* one adsorbed Ir atom at a B-type step (triangular microfacet) of Ir(111) with an alternating Ir–Ni step edge: DFT-PBEsol (remark: the same calculation in r2SCAN+rVV10 missed its lab check on barriers; the adatom is metastable, as it's lower once it enters or rearranges the surface; the added element's arrangement is assumed) Ea for step descent by exchange (initial state at the upper step edge) 0.554 eV, Ehrlich-Schwoebel (ES) barrier, exchange mechanism, as descent saddle minus terrace saddle -0.151 eV